compound  symmetry  system  functional  remark  result
gas-phase ligand exchange Rh(acac)(cod) + AlH3 → RhH(cod) + AlH2(acac)  -  acac: acetylacetonate, cod: 1,5-cyclooctadiene  transition-state theory with Eckart tunneling on PW6B95-D3(BJ)//ωB97X-D3(BJ)  not checked against measurements; in ωB97M-V at 300 °C it's limited by collisions, so only an upper bound; a lower saddle may exist; overstated, as the saddle lies below the reactants; the pair may be trapped as a complex  log10 of the rate constant in cm³ molecule⁻¹ s⁻¹ (100 °C, high-pressure limit) -9.4; log10 of the rate constant in cm³ molecule⁻¹ s⁻¹ (200 °C, high-pressure limit) -9.3; log10 of the rate constant in cm³ molecule⁻¹ s⁻¹ (300 °C, high-pressure limit) -9.3; log10 of the rate constant in cm³ molecule⁻¹ s⁻¹ (400 °C, high-pressure limit) -9.2
Sn(NMe2)4 adsorbed on bare C54-TiSi2(001)  -  coverage 0.64 per nm², reacted: split into SnC2H6N (on Si and Ti), 2 × C2H6N (on Ti) and C2H6N (on Si), 3 Sn-N bonds opened  r2SCAN+rVV10  not checked against measurements; the thin slab distorts; the surface is metastable, as it has a lower form; other products may be lower  reactive adsorption energy from the gas (negative if exothermic) -4.84 eV
amorphous Si3N4 with 4.3 NH2 and 4.3 NH per nm²  -  reaction Ru(tmm)(CO)3 → Ru(tmm)(CO)2* + CO (Ru(tmm)(CO)3 = tricarbonyl(trimethylenemethane)ruthenium) at a full inhibitor layer of pivalic acid (bound by tBuCOOH + NH2* → C5H9O2* + NH3; 3.4 per nm²), less one molecule per cell,, 1.16 nm² cell, gas at 10 Pa  transition-state theory on optB88-vdW//r2SCAN+rVV10  not checked against measurements; an unconfirmed saddle; its edge-sharing tetrahedra may be unusually reactive; one patch of a glass that a learned potential made; the slab has a lower form; with estimated vibrations  log10 of the net rate per site in s⁻¹, ignoring competing reactions (150 °C) -22.7; log10 of the net rate per site in s⁻¹, ignoring competing reactions (250 °C) -18.4; log10 of the net rate per site in s⁻¹, ignoring competing reactions (350 °C) -15.4
gas-phase dissociative electron attachment e⁻ + AlMe2(NHMe) → AlMe(NHMe) + CH3⁻  -  -  ωB97M-V//ωB97X-D3(BJ)  not checked against measurements  thermochemical threshold energy at 0 K 3.63 eV
aqueous-phase [MoF3(OH)(H2O)2]  -  distorted octahedral, triplet  ωB97M-V/SMD//B3LYP-D4 with no outer waters  -  HOMO energy -8.676 eV; LUMO energy (may be a diffuse state) -0.116 eV; continuum solvation energy -164.5 kJ/mol; dipole moment 14.25 D
splitting of chemisorbed SiH3 into adsorbed SiH2 and a hydrogen adatom on Si-terminated NiSi2(111)  -  -  RPBE//rev-vdW-DF2  -  activation barrier from the adsorbed reactant 0.83 eV
α-quartz SiO2  P3221  Hf on Si's site next to interstitial H, net spin 0 μB at charge +1 and 1 μB at charge 0  DD-r2SCAN + one-dimensional multiphonon theory with HSE06 coupling  one charge is never the lowest (negative U); from an extrapolated curve; near or past the s-wave limit, so it only shows fast capture; depends on where the coupling is taken; such values missed their lab check badly, and real capture can be far faster  direct multiphonon capture cross-section at 300 K (electron capture at charge +1) 5.5e-16 cm²
gaseous Al(N(CH3)2)(C2H5)2  -  -  PBE0-D3(BJ)  -  Al-C distance (centre to ligand) 1.966 Å; Al-N distance (centre to ligand) 1.782 Å; intrinsic atomic orbital charge on the central Al 1.11 e; Bader charge on the central Al 2.31 e